Simulation summary

1. V_Si near the interface of SiO₂ on a strain-relaxed Si₀.₅Ge₀.₅(001) substrate, 1.8 Å into the Si0.5Ge0.5 from interface 2, at a site bonded to 1 Ge + 1 O + 2 Si: HSE06 (remark: one site in one model; the defect moves or rebonds away from this site; includes a wider rearrangement of the stack; not converged with the cell's size; this method missed its lab check; includes rebonding) vertical trap level above EV of Si₀.₅Ge₀.₅, charge state +1 → 0 0.56 eV, reorganization energy in the final charge state, q = +1 → 0 0.53 eV, ΔQ = (Σ mi ΔR_i²)^½ between charge states +1 and 0 17.9 amu^½ Å